* delafossite ScCuO2 (R-3m), +2% biaxial strain in the (10-10) plane: PBEsol strain component in the direction normal to (10-10) -1.607 %
* AlBNAs (R3m), +0.8% biaxial strain in the (10-10) plane: r2SCAN strain component in the direction normal to (10-10) -0.279 %